First-principles data

## ordered Sn0.4375Ge0.5625 (P1, triclinic), Ge_{Sn}^{×} defect (site 4 of 7), cell size N_atoms = 32
DFT-PBEsol results
computed ε(lowest unoccupied) − ε(highest occupied): 0.000 eV

## Ge2Sb4STe7 (Cm)
HISS+SOC results
computed ε(lowest unoccupied) − ε(highest occupied): 0.118 eV

## ScBiS3 (P21/m, monoclinic), Sb_{S} defect (next to 3 Bi), on 1 of 24 sublattice sites
DFT (r2SCAN) results
computed ε(lowest unoccupied) − ε(highest occupied): 0.700 eV

## Sc4InAlN6 (P3m1, trigonal), C_{N} defect (site 1 of 6), on 1 of 24 sublattice sites
DFT (r2SCAN) results
computed ε(lowest unoccupied) − ε(highest occupied): 0.000 eV

## RhFeNi2O6 (R3, rhombohedral), Pd_{Rh} defect, on 1 of 4 sublattice sites
DFT-PBEsol results
computed ε(lowest unoccupied) − ε(highest occupied): 0.000 eV

## SnPtSe4 (P-3m1, trigonal), Al_{Pt} defect, 12.5% Al doping
rev-vdW-DF2 results
computed ε(lowest unoccupied) − ε(highest occupied): 0.000 eV

## ordered CuIn0.5Ga0.5SeTe (C2, monoclinic), As_{Te} defect, 12.5% As doping
DFT-PBEsol results
computed ε(lowest unoccupied) − ε(highest occupied): 0.000 eV

## Rb2AuCl (R-3m), S substituting for Cl, 1 in 7
DSH results
computed ε(lowest unoccupied) − ε(highest occupied): 2.705 eV
total spin moment per cell: 1 μ_B
maximum spin magnetic moment on a single atom: 0.885 μ_B